{"compound": "TS3, H3PO4-assisted Si-N hydrolysis of SiF3-NHSi(CH3)3 (SiCN cluster), aq.", "system": "3 further explicit waters, etchant at 1 mol/L, associative path; at this point: Si-O forms", "method": "B3LYP-D4/C-PCM", "Si-N distance (bond to the leaving group) [Å]": 1.890, "magnitude of the imaginary frequency [cm-1]": 74, "Si-O distance (forming bond) [Å]": 2.999, "angle between the forming bond and the bond to the leaving group [degrees]": 68}